Calculated properties

crystal; case; theory; remark; result
bare monoclinic HfO2(-111); ligand transfer O* + SO2Cl2 → O-SO2Cl* + Cl*, which hands Cl to a top Hf atom (originally bonded to 6 O), 1.31 nm² cell; r2SCAN+rVV10; the ligand ends on another atom; "Cl-Hf distance in the product between the atoms that were meant to bond 4.94 Å; length of the new S-O bond in the product 1.52 Å"
pseudomorphic Pt film on the bare TiC(100) surface; -; r2SCAN+rVV10; -; "biaxial misfit strain (positive if stretched) (against its own fcc (100)) 10.1 %; biaxial misfit strain (positive if stretched) (against bcc (100) at the same volume per atom) -1.9 %"
dissociative electron attachment to gas-phase GeH3(CF3) producing GeH3⁻ and CF3; -; CCSD(T)//ωB97X-D3(BJ); not checked against measurements; thermochemical threshold energy at 0 K 1.69 eV
Si vacancy near the interface of SiO2 on 4H-SiC(11-20); interface 1, 2.3 Å inside the 4H-SiC; r²SCAN; "one site in one model; shallow levels aren't counted; the defect moves or rebonds away from this site; a broken-symmetry spin state"; "stable charge with the Fermi level at the VBM of 4H-SiC 2 e; stable charge with the Fermi level at the CBM of 4H-SiC -2 e"